When a (001) slab of orthorhombic Hf₂TiC₃ (Immm) (4.8 Å thick film) is calculated with DFT (PBEsol), the specific surface energy is 3.94 J/m².